Computed values

With DFT-r2SCAN, we obtain for cubic PtBeGe (#216) an energy of formation of -0.35 eV per atom.